DFT results

β-silicon nitride in P6$_3$/m, Mn incorporated on the Si sublattice, charge -2, spin 5/2, about Cs symmetry, nucleus: Si with 4 N at 1.64 to 1.75 Å, 3.1 Å from the atom with the most spin by PBEsol on HSE06 geometries → net spin on the atom (in its Voronoi cell) 0.018 electrons